Calculated properties

- Hf3TiO8 in Pmm2: SevenNet-0 (machine-learned potential) formation energy -3.42 eV per atom
- KYZr2O6 in P4/mmm: r²SCAN formation energy -3.42 eV per atom